Formula & Symmetry & Case & Theory & Remark & Result \\
\hline
YAG (YAG) & Ia-3d, cubic & lead substituting for yttrium (Pb_Y) & DFT-HSE06 & - & distance from the Pb atom to its nearest neighbour, O (charge +1) 2.22 Å; displacement of the Pb atom from the lattice site (charge +1) 0.00 Å; distance from the Pb atom to its nearest neighbour, O (charge 0) 2.35 Å; displacement of the Pb atom from the lattice site (charge 0) 0.00 Å \\
polar orthorhombic (Pca21) ZrO2 with Ce on 6.25% of the cation sites & - & (001) film at +3% biaxial strain, one quasi-random Zr30Ce2O64 cell, uniform polarization reversal with oxygen crossing the cation planes, through Pbcm & r2SCAN+rVV10 & this method missed its lab check; real films switch at far lower fields & intrinsic coercive field from the path's steepest slope (forward) 13.1 MV/cm; intrinsic coercive field from the path's steepest slope (backward) 13.0 MV/cm \\
bare Si0.5Ge0.5(100), with buckled dimers (p(2×2)) & - & etch step CCl4(g) → CCl2 (near the surface, with no covalent bond to it) + Cl (on 1 Ge) + Cl (on 1 Si) (CCl4 breaking its C-Cl bond), 1.22 nm² cell & RPBE//r2SCAN+rVV10 & not checked against measurements; one random arrangement of the alloy & energy of the same dissociation (from the separated reactants to its lowest product found, which may be bonded otherwise than in the equation) -2.27 eV \\
gallium nitride & - & platinum substituting for gallium (Pt_Ga), charge +1, spin 1, about Cs symmetry, nucleus: Ga with 4 N at 1.93 to 1.99 Å, 3.16 Å from the atom with the most spin, mean of 2 alike & PBEsol on HSE06 geometries & the ground state is unsure; the isotropic part lacks core polarization & isotropic ⁶⁹Ga hyperfine coupling a -8.13 MHz; axial ⁶⁹Ga hyperfine coupling b (A∥ = a + 2b) 0.41 MHz \\